First-principles data

When tetragonal Sc2Y in No. 139 is calculated with revTPSS, the calculated band gap is 0.00 eV.
When cubic LiScPtSn in No. 216 is calculated with MS2, the volume is 16.8 Å³ per atom.
When weberite-type La3TaO7 (+0.5% uniaxial strain along [100]) is calculated with r2SCAN+D3(BJ)+SOC, the energy relative to the unstrained cell is 0.209 meV/atom and the uniaxial stress, positive in tension is 0.907 GPa.
We ran rVV10 on PdPtSn2S8 in P-1 (+3.6% biaxial strain in the (100) plane, other dimensions held) and found that its calculated smallest direct gap is 0.818 eV.
When hexagonal Cr2AlB in No. 194 (-1.6% uniaxial strain along [11-20]) is calculated with HSE06 hybrid DFT, the density of states within about 0.2 eV of the Fermi level is 0.169 states/eV per atom, the energy relative to the unstrained cell is 0.968 meV/atom and the uniaxial stress, positive in tension is -2.620 GPa.
We ran MACE-MPA-0 (machine-learned potential) on cubic ZrCo4Sn in No. 216 and found that its bulk modulus is 165 GPa.
We ran optB88-vdW on trigonal W2Se3Te in No. 156 (-3% biaxial strain in the (0001) plane) and found that its volume is 21.8 Å³ per atom.
When orthorhombic VAg4 in No. 69 is calculated with BEEF-vdW, the volume is 17.4 Å³ per atom.